Simulation summary

When stannite CuZn2GaSe4 [I-42m] is calculated with AMSET (on HSE06's bands), the mobility of electrons in the photodiode is 646.5 cm²/(V s) and the mobility of holes in the photodiode is 52.5 cm²/(V s).
When ordered CdSe0.2S0.8 [R3m] is calculated with AMSET (on HSE06's bands), the mobility of electrons in the photodiode is 282.4 cm²/(V s) and the mobility of holes in the photodiode is 32.4 cm²/(V s).
When CdGeTeO6 [P312] is calculated with AMSET (on r2SCAN's bands), the mobility of electrons in the photodiode is 91.7 cm²/(V s) and the mobility of holes in the photodiode is 3.5 cm²/(V s).
We ran AMSET (on r2SCAN's bands) on cubic SnO2 [Pa-3] and found that its mobility of electrons in the photodiode is 186.0 cm²/(V s) and its mobility of holes in the photodiode is 4.0 cm²/(V s).
We ran AMSET (on r2SCAN's bands) on Sc2TeO6 [P321] (wavelength: 248, thickness: 2000, diameter: 50, bias: 3, gap: HSE06, bands: semilocal) and found that its mobility of electrons in the photodiode is 40.5 cm²/(V s) and its mobility of holes in the photodiode is 2.8 cm²/(V s).
We ran AMSET (on r2SCAN's bands) on Ba2HfO4 [I4/mmm] and found that its mobility of electrons in the photodiode is 38.7 cm²/(V s) and its mobility of holes in the photodiode is 5.2 cm²/(V s).
When AuScS2 [R-3m] is calculated with AMSET (on r2SCAN's bands), the mobility of electrons in the photodiode is 49.6 cm²/(V s) and the mobility of holes in the photodiode is 116.2 cm²/(V s).
When Ag4Bi2O5 [Pnna] is calculated with AMSET (on r2SCAN's bands), the mobility of electrons in the photodiode is 6.1 cm²/(V s) and the mobility of holes in the photodiode is 2.6 cm²/(V s).